DFT-PBE run on Ir3 Pd2 Th3 in Cmcm finished: net magnetic moment = 0.00 μB/atom
DFT-r2SCAN run on F4 Ga1 K1 in P-6 finished: net magnetic moment = 0.00 μB/atom
DFT-r2SCAN run on Al1 Ga1 Gd1 in P6_3/mmc finished: net magnetic moment = 0.00 μB/atom
DFT-r2SCAN run on In1 Pd2 Sr2 in C2/c finished: net magnetic moment = 0.00 μB/atom
DFT-PBE run on Ag1 F3 in Cmmm finished: net magnetic moment = 0.00 μB/atom
DFT-r2SCAN run on InAlS2 in C2/m finished: net magnetic moment = 0.00 μB/atom
r2SCAN+rVV10 run on Be1 N2 Si1 in P-3m1 finished: net magnetic moment = 0.00 μB/atom
DFT-r2SCAN run on Mg1 Sn1 Yb1 in P-62m finished: net magnetic moment = 0.00 μB/atom
r2SCAN+U run on MnVWO6 in P42nm (remark: the magnetic order is undecided) finished: net magnetic moment = 0.67 μB/atom
DFT-r2SCAN run on Br2 Mg3 S4 Si1 in I4_1/amd finished: net magnetic moment = 0.00 μB/atom
DFT-r2SCAN run on Ag1 Li1 Se1 in P1 finished: net magnetic moment = 0.00 μB/atom
r2SCAN+U run on Fe3 Li2 Mo3 O8 in C2/m (remark: the magnetic order is undecided) finished: net magnetic moment = 0.00 μB/atom
DFT-r2SCAN run on Ge6 Lu7 Pt4 in Fmmm finished: net magnetic moment = 0.00 μB/atom
r2SCAN+rVV10 run on Br2 Cd1 I1 Tl1 in I4/mcm finished: net magnetic moment = 0.00 μB/atom
r2SCAN+rVV10 run on K2 Rb5 Te3 in Cmcm finished: net magnetic moment = 0.00 μB/atom
DFT-PBE run on F2 Hg1 in P6_3mc finished: net magnetic moment = 0.00 μB/atom